Calculated properties

orthorhombic Br1 La1 O7 Pb6 [Cmcm]; r²SCAN+rVV10; average atomic basin volume of lead from Bader analysis 25.9 Å3; average atomic basin volume of lanthanum from Bader analysis 18.2 Å3; average atomic basin volume of oxygen from Bader analysis 14.6 Å3; average atomic basin volume of bromine from Bader analysis 36.9 Å3
cubic Fr2 I6 Zr1 [Fm-3m]; r²SCAN+rVV10; average atomic basin volume of francium from Bader analysis 44.1 Å3; average atomic basin volume of zirconium from Bader analysis 14.1 Å3; average atomic basin volume of iodine from Bader analysis 49.1 Å3